Computed values

Crystal & Space group & Theory & Theoretical band gap [eV] \\
\hline
triclinic ordered Sn$_{0.5}$Si$_{0.5}$SSe & P$\bar{1}$ & HSE12 & 0.77 \\